| crystal | symmetry | method | enthalpy of formation [eV per atom] | experiment |
|---|---|---|---|---|
| La2SmAl6 | P6/mmm | r²SCAN | -0.52 | - |
| Ca₃Ni₅In | P3̄m1, trigonal | GGA-PBE | -0.20 | - |
| CdI2-type magnesium iodide | - | rev-vdW-DF2 | -1.09 | formation enthalpy = -86 kcal/mol (298 K) |
| MgAl2Te4 | R3m | vdW-DF3-opt2 | -0.48 | - |